Task: estimate the r2SCAN result for La5AgSn2 (I4/mmm).
Answer: enthalpy of formation -0.51 eV atom⁻¹

Task: estimate the r2SCAN result for TiPdAu4 (P21/m).
Answer: enthalpy of formation -0.25 eV atom⁻¹

Q: What does r2SCAN give for Co2Pt4CuAu (P4mm)?
A: The enthalpy of formation is -0.10 eV atom⁻¹.

Q: What does r2SCAN give for ZrNb3Al2C2 (P3m1)?
A: The enthalpy of formation is -0.63 eV atom⁻¹.

Task: estimate the r2SCAN result for BaZn2SnGe (I4mm).
Answer: enthalpy of formation -0.43 eV atom⁻¹

Task: estimate the r²SCAN+U result for SrCr3(BO3)4 (R32).
Answer: enthalpy of formation -2.60 eV atom⁻¹

Q: What does r2SCAN give for Rb3LaF7 (Cm)?
A: The enthalpy of formation is -3.17 eV atom⁻¹.

Q: What does r2SCAN give for Na3Gd2(BO3)3 (Amm2)?
A: The enthalpy of formation is -2.85 eV atom⁻¹.